DFT results

DFT-HSE06 run on ScV2Ga4 (I4/mmm) finished: enthalpy of formation = -0.49 eV/atom
DFT-HSE06 run on Hf3NbBi2P2 (P3m1) finished: enthalpy of formation = -0.83 eV/atom
DFT-PBEsol run on chalcopyrite ZnSiAs2 (I-42d) finished: enthalpy of formation = -0.17 eV/atom [lab value: formation enthalpy = -92.9 kJ/mol]
PBEsol+D3(BJ) run on AuInTe2 (R3m) finished: enthalpy of formation = -0.04 eV/atom
optB88-vdW run on ZnCdBr4 (P2221) finished: enthalpy of formation = -1.15 eV/atom
DFT-PBEsol run on Sc3As2 (R-3m) finished: enthalpy of formation = -1.03 eV/atom
DFT-r2SCAN run on ordered Sn0.2Ge0.8 (C2/m) finished: enthalpy of formation = 0.03 eV/atom
DFT (LDA) run on Ba3S2Se (P-3m1) finished: enthalpy of formation = -2.35 eV/atom
SevenNet-0 (machine-learned potential) run on CsRb2PF6 (R3) finished: enthalpy of formation = -2.43 eV/atom
DFT-PBEsol run on PtAu2Cu (Cmmm) finished: enthalpy of formation = -0.02 eV/atom
r²SCAN+rVV10 run on Ti2Rh4Ni2B (I4/mmm) finished: enthalpy of formation = -0.66 eV/atom
MACE-MPA-0 (machine-learned potential) run on Ir3Pd (R-3m) finished: enthalpy of formation = 0.04 eV/atom
DFT-PBEsol run on Hf2TiRu3Fe3Si3 (Imm2) finished: enthalpy of formation = -0.71 eV/atom
rVV10 run on MoWOF8 (Cm) (remark: doubtful: the cells may be in different spin or electronic states, so their differences needn't come from the stated change) finished: enthalpy of formation = -2.58 eV/atom
PET-MAD-S 1.6 (machine-learned potential) run on ordered CuInS0.5Te0.5Se (C2) finished: enthalpy of formation = -0.52 eV/atom
r²SCAN+rVV10 run on PtTa2S3Se3 (P3m1) finished: enthalpy of formation = -0.86 eV/atom